compound	symmetry	case	method	remark	result
Ni<sub>6</sub>CuAgIn<sub>4</sub>	I4/mmm, #139	at the lattice parameters of Ni<sub>6</sub>CuAgAl<sub>4</sub>	PET-OMat-S (machine-learned potential)	-	C<sub>44</sub> 145.4 GPa; ν<sub>H</sub> 0.403; polycrystalline P-wave velocity 5.813 km s⁻¹; S-wave velocity of the polycrystalline material 2.345 km s⁻¹; elastic Debye temperature θ<sub>D</sub> 342.9 K
ZrWCSi	R3m, #160	-	MACE-MPA-0 (machine-learned potential)	-	C<sub>44</sub> 60.15 GPa; ν<sub>H</sub> 0.303; polycrystalline P-wave velocity 4.728 km s⁻¹; S-wave velocity of the polycrystalline material 2.514 km s⁻¹; elastic Debye temperature θ<sub>D</sub> 345.1 K
HfNi<sub>6</sub>Ge<sub>6</sub>	P6/mmm, #191	-	PET-OMat-S (machine-learned potential)	-	C<sub>44</sub> 54.94 GPa; ν<sub>H</sub> 0.324; polycrystalline P-wave velocity 4.939 km s⁻¹; S-wave velocity of the polycrystalline material 2.521 km s⁻¹; elastic Debye temperature θ<sub>D</sub> 352.7 K
Sr<sub>4</sub>CaHg	P4/mmm, #123	-	PET-OMAD-S (machine-learned potential)	-	C<sub>44</sub> 12.93 GPa; ν<sub>H</sub> 0.237; polycrystalline P-wave velocity 2.804 km s⁻¹; S-wave velocity of the polycrystalline material 1.645 km s⁻¹; elastic Debye temperature θ<sub>D</sub> 155.7 K
W2CrMn	Fm-3m	on the lattice of V2CrMn	r2SCAN	-	C<sub>44</sub> 184.4 GPa; maximum atom-resolved spin moment 0.000 μB; ν<sub>H</sub> 0.329; polycrystalline P-wave velocity 6.696 km s⁻¹; S-wave velocity of the polycrystalline material 3.381 km s⁻¹; elastic Debye temperature θ<sub>D</sub> 494.6 K
In4GaSb4As	I-4m2	-	PBEsol	-	C<sub>44</sub> 29.15 GPa; ν<sub>H</sub> 0.291; hardness (Vickers, empirical estimate) 3.380 GPa; polycrystalline P-wave velocity 3.672 km s⁻¹; S-wave velocity of the polycrystalline material 1.992 km s⁻¹; elastic Debye temperature θ<sub>D</sub> 208.2 K
YCoC	P42/mmc	-	HSE12s	doubtful	C<sub>44</sub> 43.00 GPa; ν<sub>H</sub> 0.288; polycrystalline P-wave velocity 6.081 km s⁻¹; S-wave velocity of the polycrystalline material 3.317 km s⁻¹; elastic Debye temperature θ<sub>D</sub> 436.6 K
PtCo<sub>4</sub>Pd	P3m1, #156	-	EAM (force field)	-	C<sub>44</sub> 57.82 GPa; ν<sub>H</sub> 0.366; polycrystalline P-wave velocity 4.883 km s⁻¹; S-wave velocity of the polycrystalline material 2.247 km s⁻¹; elastic Debye temperature θ<sub>D</sub> 324.8 K